Computed values

Q: What does r²SCAN give for Al20B41BeLu (space group P-6, #174)?
A: The mass density is 3.56 g/cm³, the cohesive energy of the solid is 5.36 eV/atom and the density of states at the Fermi energy is 0.117 per eV per atom.

Task: estimate the r²SCAN result for Ba4Pd (space group Cmcm, #63).
Answer: mass density 4.14 g/cm³, energy above the lowest-energy combination of other phases 57 meV per atom, cohesive energy of the solid 2.68 eV/atom and density of states at the Fermi energy 0.72 per eV per atom

Q: What does r²SCAN give for C18Nb6O2Zr13 (space group R-3m, #166)?
A: The energy above the lowest-energy combination of other phases is 29 meV per atom, the cohesive energy of the solid is 7.64 eV/atom and the density of states at the Fermi energy is 0.24 per eV per atom.

Task: estimate the r2SCAN+rVV10 result for a (100)-oriented surface of B1 CrN.
Answer: surface energy per unit area 2.1 J m⁻²

Task: estimate the the study of adsorption in HSE06 (starting from r2SCAN's structures) result for a (010)-oriented surface of AsGaSc2 (space group Cmcm, #63).
Answer: E_ad of O using HSE06 0.15 eV

Task: estimate the r2SCAN+U result for AuCa2Cu6O24Pt7 (space group P-1, #2).
Answer: shear elastic modulus 80 GPa and Young modulus 212 GPa

Q: What does r²SCAN give for a (100)-oriented surface of RhSbSe (space group P213, #198) (remark: on (100), next to Rh and Sb)?
A: The dissociative adsorption barrier of gas-phase H2 (r2SCAN) is 0.61 eV, the dissociation barrier of adsorbed H2 (r2SCAN) is 1.11 eV, the transition-state energy E_TS for dissociative adsorption of H2 (r²SCAN) is 0.61 eV and the E_FS(H2 dissociation, adjacent fragments, r²SCAN) is -0.53 eV.

Task: estimate the r²SCAN result for OsIr2 (space group Immm).
Answer: formation energy 0.0 eV/atom